crystal & space group & case & functional & remark & result \\
\hline
Hg₅Al₃ & C2, No. 5 & - & LDA & doubtful & density of states within about 0.2 eV of the Fermi level 0.329 states/eV per atom \\
MoHg₇ & Fm3̄m, No. 225 & - & PET-OMat-S (machine-learned potential) & - & shear modulus (Hill average) 16.66 GPa; Young's modulus (Hill average) 46.66 GPa; elastic constant C11 98.16 GPa; elastic constant C12 67.60 GPa; elastic constant C44 17.65 GPa; Poisson's ratio (Hill average) 0.400 \\
CaSnO₂S & P4/mmm, No. 123 & - & SevenNet-0 (machine-learned potential) & - & elastic constant C44 32.97 GPa; Poisson's ratio (Hill average) 0.271; longitudinal speed of sound in a polycrystal 6.430 km/s; transverse speed of sound in a polycrystal 3.603 km/s; elastic Debye temperature 467.2 K \\
MoReS₄ & Pmma, No. 51 & under uniaxial strain of -1.5% in the [010] direction & PBE+D3(BJ) & - & lattice constant a 12.12 Å; lattice constant b 3.063 Å; lattice constant c 5.462 Å; density 6.723 g/cm³; mean distance to the nearest neighbour 2.388 Å; shortest distance from S to its first shell of neighbours 2.377 Å \\